{"compound": "BiSbS2I2", "space_group": "Pmn21, No. 31", "method": "PBE+D4", "electron band mass [m₀]": 0.33}
{"compound": "Y4O4TeSe", "space_group": "Cmmm, No. 65", "method": "DFT (PBE)", "calculated band gap E_g [eV]": 1.61}
{"compound": "TaNb3C4", "space_group": "P-6m2, No. 187", "system": "substitutional Sb impurity at the Nb site (site 2 of 2), 1 in 12", "method": "DFT (PBEsol)", "remark": "doubtful", "substitutional energy [eV]": 5.31}
{"compound": "layered hexagonal aluminium nitride", "system": "(0001) facet, 10.4 Å film", "method": "DFT (PBE)", "conduction band minimum below the vacuum level [eV]": 2.09, "expt.": "AlN (P63mc): electron affinity = 1.9 eV"}
{"compound": "Fe2Co3Ni3", "space_group": "P4mm, No. 99", "method": "DFT (PBE)", "remark": "doubtful: it includes the strain energy of another functional's geometry", "heat of formation [eV/atom]": -0.04}
{"compound": "Ti2CN", "space_group": "Pmmn, No. 59", "method": "DFT (PBE)", "density of electronic states g(E) within roughly 0.4 eV on either side of the Fermi level [states/eV per atom]": 0.298}
{"compound": "KIn4", "space_group": "I4/mmm, No. 139", "method": "DFT (PBE)", "density of electronic states g(E) within roughly 0.2 eV on either side of the Fermi level [states/eV per atom]": 0.395}
{"compound": "HfSnO4", "space_group": "Cmmm, No. 65", "system": "substitutional N impurity at the O site (next to 2 Hf and 1 Sn), under -0.8% of biaxial strain in the (010) plane ({110} on the underlying tetragonal axes), 25% N", "method": "PW91", "calculated widest band gap in the vicinity of the Fermi level [eV]": 1.028, "calculated ε(lowest unoccupied) − ε(highest occupied) [eV]": 0.000}
{"compound": "WCrN2", "space_group": "I4mm, No. 107", "system": "(110) facet, 3.9 Å film", "method": "DFT (LDA)", "remark": "doubtful", "calculated band gap E_g [eV]": 0.00}
{"compound": "HfPtSSe3", "space_group": "Cm, No. 8", "system": "isolated sheet, 4 layers", "method": "PBE+D3(BJ)", "average nearest-neighbour interatomic distance [Å]": 2.515, "thickness between the outermost atoms [Å]": 21.02, "mean interlayer d-spacing [Å]": 5.907}
{"compound": "indium metal (In)", "space_group": "I4/mmm, No. 139", "method": "AM05", "density of electronic states g(E) within roughly 0.4 eV on either side of the Fermi level [states/eV per atom]": 0.457}
{"compound": "CuPt-ordered InAlP2", "space_group": "R3m", "system": "(11-20) surface, 10.1 Å film", "method": "WC", "conduction band minimum below the vacuum level [eV]": 4.53}